Task: estimate the HSE06 result for Pt2GeP2S (P21) (temperature: 300).
Answer: HSE06 κ_ph(300 K) along the crystallographic c axis from the Peierls–Boltzmann equation 44.78 W m⁻¹ K⁻¹

Task: estimate the HSE06 result for Rb2BaSnTe4 (P21212) (temperature: 300).
Answer: HSE06 κ_ph(300 K) along the crystallographic c axis from the Peierls–Boltzmann equation 0.22 W m⁻¹ K⁻¹

Task: estimate the HSE06 result for B4As3P (P-43m) (temperature: 300).
Answer: HSE06 κ_ph(300 K) along the crystallographic c axis from the Peierls–Boltzmann equation 442.00 W m⁻¹ K⁻¹

Task: estimate the HSE06 result for Ga2Al2SnO8 (C2/m) (temperature: 300).
Answer: HSE06 κ_ph(300 K) along the crystallographic c axis from the Peierls–Boltzmann equation 15.77 W m⁻¹ K⁻¹ and increase in lattice thermal conductivity on isotopic purification at 300 K (HSE06) 2.1 %

Q: What does HSE06 give for CuAu-ordered GaAlN2 (P-4m2) (temperature: 300)?
A: The HSE06 κ_ph(300 K) along the crystallographic c axis from the Peierls–Boltzmann equation is 122.83 W m⁻¹ K⁻¹.

Q: What does HSE06 give for Au3Ge2Si3P6 (I-43m) (temperature: 300)?
A: The HSE06 κ_ph(300 K) along the crystallographic c axis from the Peierls–Boltzmann equation is 0.49 W m⁻¹ K⁻¹.

Task: estimate the HSE06 result for Y3CuO6 (P-1) (temperature: 300, grain: 10).
Answer: HSE06 κ_ph(300 K) along the crystallographic c axis from the Peierls–Boltzmann equation 5.80 W m⁻¹ K⁻¹

Task: estimate the HSE06 result for BaSnIr2O6 (R-3) (temperature: 300).
Answer: HSE06 κ_ph(300 K) along the crystallographic c axis from the Peierls–Boltzmann equation 4.25 W m⁻¹ K⁻¹